HSE06 predicts that a neutral tellurium antisite on the gold site in AuSn3Te4 (R3m) (supercell of 32 atoms) has a near-Fermi-level density of states (DOS, window half-width ≈ 0.4 eV) of 0.234 states/eV per atom.

r2SCAN predicts that Hf$_{8}$C$_{3}$N$_{3}$S$_{2}$ (P$\bar{3}$m1) has a near-Fermi-level density of states (DOS, window half-width ≈ 0.4 eV) of 0.275 states/eV per atom.

PBEsol gives a neutral oxygen vacancy defect (v$_{O}$) (5-fold site) in Sc$_{4}$O$_{5}$ (I4/m) (36-atom supercell) a near-Fermi-level density of states (DOS, window half-width ≈ 0.4 eV) of 0.313 states/eV per atom.

TM gives aluminum-site magnesium (Mg$_{Al}$) in B2 NiAl (1 in every 16 substituted) a near-Fermi-level density of states (DOS, window half-width ≈ 0.4 eV) of 0.466 states/eV per atom.

MS1 gives PdCuZn$_{2}$ (Fm$\bar{3}$m) a near-Fermi-level density of states (DOS, window half-width ≈ 0.4 eV) of 0.309 states/eV per atom.

OFR2 gives W substituting for Hf in Sc3HfPd4 (R-3m) (1 in 4) a near-Fermi-level density of states (DOS, window half-width ≈ 0.4 eV) of 0.770 states/eV per atom.

r²SCAN+SOC gives neutral antisite copper on the sulfur sublattice (Cu$_{S}$) (6-fold site) in Nb$_{2}$CuCS$_{2}$ (P3m1) (24-atom supercell) a near-Fermi-level density of states (DOS, window half-width ≈ 0.4 eV) of 0.287 states/eV per atom.

HSEsol gives ScRh$_{3}$Si$_{7}$ (R$\bar{3}$c) a near-Fermi-level density of states (DOS, window half-width ≈ 0.4 eV) of 0.135 states/eV per atom.